Simulation summary

- Tl₂Ba₃O₄ in R3̄m: r²SCAN volume 22.5 Å³/atom